- gaseous Zr(OEt), name: ethoxozirconium: ωB97M-V//ωB97X-D3(BJ) electronic energy of the quartet relative to the doublet 0.40 eV
- gaseous PtO⁻, doublet, anion of: platinum monoxide: PBE0-D3(BJ)//ωB97X-D3(BJ) electronic energy of the quartet relative to the doublet 0.28 eV
- gaseous RuO2I2⁻, doublet, anion of: diiododioxoruthenium: ωB97M-V//ωB97X-D3(BJ) electronic energy of the quartet relative to the doublet 0.30 eV
- gaseous RhCl4, name: rhodium tetrachloride: B2GP-PLYP-D3(BJ)//ωB97X-D3(BJ) electronic energy of the quartet relative to the doublet 0.29 eV